First-principles data

Crystal & Case & Functional & Remark & Result \\
\hline
(101)-oriented α-cristobalite SiO2 with 4.9 single surface silanol groups per square nanometer & etch step (*O)3SiCl + HCl(g) + H2O(g) → (*O)2SiCl2 + *OH + H2O(g) (HCl breaking the Si-O back bond, with H2O as the proton's relay), lateral cell size: 1.63 nm² & HSE06-D3(BJ)//r2SCAN+rVV10 with a CCSD(T) cluster correction & not checked against measurements; a proton is already shared or passed in the adsorbed state & total adsorption energy of the two co-adsorbed reactants (negative for exothermic adsorption) -1.10 eV \\
(10-10)-oriented AlN with one Al–OH bond per surface Al and one N–H bond per surface N & etch step *Al + *OH + HCl(g) + H2O(g) → *Al-Cl + H2O(g) + H2O(g) (HCl turning OH into H2O, with H2O as the proton's relay), lateral cell size: 0.93 nm² & r2SCAN+rVV10 & not checked against measurements; the surface is metastable, as it has a lower form & total adsorption energy of the two co-adsorbed reactants (negative for exothermic adsorption) -1.06 eV; E(separated products) − E(separated reactants) -0.17 eV; ΔE_rxn from isolated reactants to adsorbed products (before desorption) -1.25 eV; energy change on desorption of both gaseous product molecules 1.08 eV \\
Ge(111), with one H on each top Ge atom & etch step (*Ge)SiF3 + HF(g) + H2O(g) → *GeH + H2O(g) + SiF4(g) (HF breaking the last Si-Ge back bond, with H2O as the proton's relay), 1.25 nm² cell & HSE06-D3(BJ)//r2SCAN+rVV10 with a ωB97M-V cluster correction & not checked against measurements & total adsorption energy of the two co-adsorbed reactants (negative for exothermic adsorption) -0.71 eV \\
β-Si3N4(0001) with 6.0 NH2 and 6.0 NH per nm² & etch step (*N)2(*NH)Si(NH2) + HF(g) + H2O(g) → (*N)2SiF(NH2)···*NH2 + H2O(g) (HF adding across the Si-N back bond (to *NH), with H2O as the proton's relay), 1.50 nm² cell & rev-vdW-DF2//r2SCAN+rVV10 & not checked against measurements & total adsorption energy of both molecules before reaction, negative if bound -1.36 eV; E_rxn, isolated reactants to isolated products 0.55 eV; overall reaction energy at the most favorable site found, separated reactants to separated products 0.30 eV; energy of reaction from the isolated reactants to the adsorbed products, without desorption -0.11 eV \\
GaN(0001) with three Cl for every four top Ga atoms & etch step *GaCl2 + *N + HF(g) + HF(g) → *GaCl2-F + *N-H + HF(g), where F is shared with Ga and Ga (HF splitting its H-F bond over GaCl2 and N, with a second HF as the proton's relay), in-plane supercell area: 1.05 nm2 & ωB97M-V//r2SCAN+rVV10 & not checked against measurements; the polar slab has an unscreened field & total adsorption energy of both molecules before reaction, negative if bound -0.97 eV \\
Si0.5Ge0.5(100)-(2×1), with one H on each dimer atom & etch step (*Ge)(*Si)(*SiH)Ge(OH) + H2O(g) + H2O(g) → (*Ge)(*SiH)Ge(OH)2 + *SiH + H2O(g) (H2O breaking the Ge-Si back bond, with a second H2O as the proton's relay), at the Ge that starts bonded to O at 1.81, Si at 2.40, Si at 2.48 and Ge at 2.45 Å, whose 2.40 Å bond breaks, 1.22 nm² cell & r2SCAN+rVV10 & not checked against measurements; one random arrangement of the alloy & total adsorption energy of the two co-adsorbed reactants (negative for exothermic adsorption) -1.03 eV; E(separated products) − E(separated reactants) 0.25 eV; ΔE_rxn from isolated reactants to adsorbed products (before desorption) -0.25 eV; E_des of the gaseous product 0.50 eV \\